Crystal & Space group & Theory & Result \\
\hline
monoclinic La2ScGaO6 & P21/c, no. 14 & HSE & calculated direct gap Eg^dir 6.15 eV \\
tetragonal K2OsCl4F2 & I4/mmm, no. 139 & r2SCAN+rVV10 & calculated direct gap Eg^dir 1.00 eV \\
tetragonal NiMnF4 & I41md, no. 109 & r2SCAN+U & calculated direct gap Eg^dir 3.52 eV \\
FeNbI6 & P-31m & r2SCAN+U+rVV10 & calculated direct gap Eg^dir 0.19 eV \\
hilgardite-1A (Ca2B5O9Cl·H2O) & - & HSE & calculated direct gap Eg^dir 7.07 eV \\
monoclinic AgTe2Br & P21/c, no. 14 & HSE & calculated direct gap Eg^dir 1.73 eV \\
monoclinic SrFe2O4 & Cm, no. 8 & r2SCAN+U & calculated direct gap Eg^dir 3.47 eV \\
cubic rubidium hexafluoroantimonate & Fm-3m, no. 225 & HSE & calculated direct gap Eg^dir 8.10 eV; density 2.54 g cm⁻³ \\